Computed values

Within WC, Hf2TaNbSiGe in C2/c (remark: doubtful: it includes the strain energy of another functional's geometry) is found to have a Hf2TaNbGe2–Hf2TaNbSi2 mixing energy (Immm endmembers as reference) of 0.397 meV/atom.